DFT results

Formula	Space group	Method	Result
Au$_2$Br$_6$Cu	P2$_1$/c, monoclinic	r²SCAN+rVV10	Cu-projected spin moment magnitude from a calculation with spin-orbit coupling 0.47 μB
I$_8$K$_3$MnNa$_3$	R$\bar{3}$m, rhombohedral	r²SCAN+U+rVV10	Mn-projected spin moment magnitude from a calculation with spin-orbit coupling 4.67 μB
CaCl$_6$K$_2$Tl	P2$_1$/c, monoclinic	r²SCAN+rVV10	Tl-projected spin moment magnitude from a calculation with spin-orbit coupling 0.28 μB
PbInNpCl6	P-31c	r²SCAN+U	Np-projected spin moment magnitude from a calculation with spin-orbit coupling 3.58 μB; total spin magnetic moment with spin-orbit coupling 3.88 μB per formula unit
CsF$_8$Pu$_2$	C2/m, monoclinic	r²SCAN	Pu-projected spin moment magnitude from a calculation with spin-orbit coupling 3.86 μB
Co$_6$IrRh	P$\bar{6}$m2, hexagonal	r²SCAN	Co-projected spin moment magnitude from a calculation with spin-orbit coupling 2.03 μB; Rh-projected spin moment magnitude from a calculation with spin-orbit coupling 0.90 μB; Ir-projected spin moment magnitude from a calculation with spin-orbit coupling 0.75 μB; total spin magnetic moment with spin-orbit coupling 13.00 μB per formula unit
Ce$_2$Se$_3$Te	Pma2, orthorhombic	r²SCAN+rVV10	Ce-projected spin moment magnitude from a calculation with spin-orbit coupling 0.99 μB; total spin magnetic moment with spin-orbit coupling 2.02 μB per formula unit
Ag$_2$Cs$_3$F$_9$Pb	P$\bar{3}$m1, trigonal	r²SCAN	Ag-projected spin moment magnitude from a calculation with spin-orbit coupling 0.28 μB
Na3NpGe2Te6	C2/m	r²SCAN+rVV10	Np-projected spin moment magnitude from a calculation with spin-orbit coupling 3.06 μB; total spin magnetic moment with spin-orbit coupling 2.65 μB per formula unit
AmO$_5$Ra$_4$	I4, tetragonal	r²SCAN	Am-projected spin moment magnitude from a calculation with spin-orbit coupling 5.41 μB
GaIrMnNb	F$\bar{4}$3m, cubic	r²SCAN	Mn-projected spin moment magnitude from a calculation with spin-orbit coupling 3.46 μB
KNa2UBr6	R3	r²SCAN+U	U-projected spin moment magnitude from a calculation with spin-orbit coupling 2.69 μB; total spin magnetic moment with spin-orbit coupling 2.90 μB per formula unit
CuF$_7$FeRa	C2, monoclinic	r²SCAN+U	Cu-projected spin moment magnitude from a calculation with spin-orbit coupling 0.79 μB; Fe-projected spin moment magnitude from a calculation with spin-orbit coupling 4.02 μB
Pt$_2$VW	Cmmm, orthorhombic	r²SCAN	V-projected spin moment magnitude from a calculation with spin-orbit coupling 1.26 μB; W-projected spin moment magnitude from a calculation with spin-orbit coupling 0.16 μB
AuCo$_2$Ti$_3$	P4/mmm, tetragonal	r²SCAN	Co-projected spin moment magnitude from a calculation with spin-orbit coupling 1.36 μB; total spin magnetic moment with spin-orbit coupling 2.56 μB per formula unit
F$_6$PuRbTl$_2$	P2$_1$/c, monoclinic	r²SCAN+U	Pu-projected spin moment magnitude from a calculation with spin-orbit coupling 4.23 μB; total spin magnetic moment with spin-orbit coupling 4.86 μB per formula unit
Au$_2$GdIn	Fm$\bar{3}$m, cubic	r²SCAN	Gd-projected spin moment magnitude from a calculation with spin-orbit coupling 7.05 μB
HfCrRuAl	F-43m	r²SCAN	Cr-projected spin moment magnitude from a calculation with spin-orbit coupling 3.05 μB; total spin magnetic moment with spin-orbit coupling 3.00 μB per formula unit
RuTa$_8$Ti$_2$	C2/m, monoclinic	r²SCAN	Ti-projected spin moment magnitude from a calculation with spin-orbit coupling 0.23 μB
BiBr$_6$Np	C2/m, monoclinic	r²SCAN+rVV10	Np-projected spin moment magnitude from a calculation with spin-orbit coupling 3.57 μB; total spin magnetic moment with spin-orbit coupling 3.85 μB per formula unit
AgF$_4$Hg	I4/mcm, tetragonal	r²SCAN	Ag-projected spin moment magnitude from a calculation with spin-orbit coupling 0.56 μB
K$_2$PaSe$_3$	C2/m, monoclinic	r²SCAN+rVV10	Pa-projected spin moment magnitude from a calculation with spin-orbit coupling 0.90 μB
MgFeSnO4	Imma	r²SCAN+U	Fe-projected spin moment magnitude from a calculation with spin-orbit coupling 3.48 μB
Ce2Y3PuS6	C2/m	r²SCAN	Ce-projected spin moment magnitude from a calculation with spin-orbit coupling 0.97 μB; Pu-projected spin moment magnitude from a calculation with spin-orbit coupling 4.84 μB; total spin magnetic moment with spin-orbit coupling 7.65 μB per formula unit